Calculated properties

crystal	system	functional	remark	result
non-crystalline SiO2 with 4.1 surface OH groups per square nanometer	octylphosphonic acid adsorbed, simulation cell cross-section 2.90 nm²	transition-state theory on ωB97M-V//r²SCAN+rVV10	not checked against measurements; one patch of a glass that a learned potential made; the slab has a lower form	Arrhenius desorption activation energy of the intact molecule at 250 °C 1.70 eV; log10 k_des (k_des in s⁻¹) for desorption of the intact molecule at 150 °C 1.0; log10 k_des (k_des in s⁻¹) for desorption of the intact molecule at 250 °C 4.9; log10 k_des (k_des in s⁻¹) for desorption of the intact molecule at 350 °C 7.5; log10 k_des (k_des in s⁻¹) for desorption of the intact molecule at 450 °C 9.4
amorphous HfO2 with 6.7 OH per nm²	HfCl4 adsorbed on a full inhibitor layer of benzenethiol (bound by PhSH + OH* → C6H5S* + H2O; 4.2 per nm²), less one molecule per cell,, 1.19 nm² cell	transition-state theory on HSE06-D3(BJ)//r²SCAN+rVV10	not checked against measurements; one patch of a glass that a learned potential made; with estimated vibrations	Arrhenius desorption activation energy of the intact molecule at 250 °C 1.48 eV; log10 k_des (k_des in s⁻¹) for desorption of the intact molecule at 150 °C 0.9; log10 k_des (k_des in s⁻¹) for desorption of the intact molecule at 250 °C 4.3; log10 k_des (k_des in s⁻¹) for desorption of the intact molecule at 350 °C 6.6
bare W(110)	HfI4 adsorbed on a full inhibitor layer of aniline (bound by aniline → C6H6N* + ½ H2; 2.0 per nm²), 1.48 nm² cell	transition-state theory on optB88-vdW//r²SCAN+rVV10	not checked against measurements; the inhibitors move aside, over an unknown barrier; with estimated vibrations	Arrhenius desorption activation energy of the intact molecule at 250 °C 2.68 eV; log10 k_des (k_des in s⁻¹) for desorption of the intact molecule at 150 °C -13.1; log10 k_des (k_des in s⁻¹) for desorption of the intact molecule at 250 °C -7.0; log10 k_des (k_des in s⁻¹) for desorption of the intact molecule at 350 °C -2.9